tetragonal Mn₆NiMg₇O₁₄ in P4mm, no. 99
functional: r2SCAN+U
computed Eg (direct): 2.62 eV

trigonal tungsten(V) oxide (W₂O₅) in P3̄m1, no. 164
functional: r2SCAN+U
largest atomic magnetic moment: 1.21 Bohr magnetons
net magnetization: 0.00 T
min(E_non-FM) − EFM: -23.4 meV per magnetic atom

monoclinic MgCa₂O₃ in P2/m, no. 10
functional: r2SCAN
formation enthalpy: -3.0 eV atom⁻¹

Cr2SiO4 in I-42m
functional: r2SCAN+U
net magnetization: 0.0 Bohr magnetons per atom

hexagonal RbN in P6̄2m, no. 189
functional: r2SCAN
mass density: 3.50 g cm⁻³
energy relative to competing phases: 120 meV atom⁻¹
atomization energy per atom: 2.79 eV atom⁻¹

HfFe4Si2 in Pnnm, (010) surface
functional: r2SCAN
γ_surf: 2.4 J/m2

rhombohedral Rh₄SiSe₇ in R3, no. 146, spin-restricted
functional: r2SCAN+rVV10
formation enthalpy: -0.5 eV atom⁻¹

NiCr2GeO6 in Pnma
functional: r2SCAN+U
formation enthalpy: -1.9 eV atom⁻¹